compound & case & functional & remark & result \\
\hline
AlH2(N(CH3)3) adsorbed on Al/Cu-terminated θ-CuAl2(101) & - & rev-vdW-DF2 & - & sum of net atomic Bader charges over the adsorbate -0.09 e; ΔΦ_ads at an area of 1.41 nm² per adsorbate -1.29 eV; wavenumber of the stiffest harmonic adsorbate mode 3046 1/cm \\
SiH2Cl2 on α-Al2O3(0001) chlorinated to 5.1 terminal Cl per nm², with 5.1 bridging OH per nm² & coverage 0.73 per nm², intact & r²SCAN+rVV10 & - & adsorbate charge state from Bader charge analysis (net charge, electron gain negative) 0.00 e; vacuum energy level shift on adsorption -0.20 eV \\
Al(CH3)3 adsorbate on Mo(110) precovered with acetylacetonate (acac) at an areal density of 2.3 nm⁻² & 1.75 nm² cell, acac: acetylacetonate & rev-vdW-DF2 & the layer has a lower arrangement that the search missed & sum of net atomic Bader charges over the adsorbate -0.33 e; work function shift upon adsorption -0.02 eV; wavenumber of the stiffest harmonic adsorbate mode 3028 1/cm \\
cyclo[C(O)CCCHCHCH] adsorbed on Ir(100) & - & rev-vdW-DF2 & - & sum of net atomic Bader charges over the adsorbate -0.73 e; ΔΦ_ads at an area of 1.19 nm² per adsorbate -0.57 eV; wavenumber of the stiffest harmonic adsorbate mode 3100 1/cm \\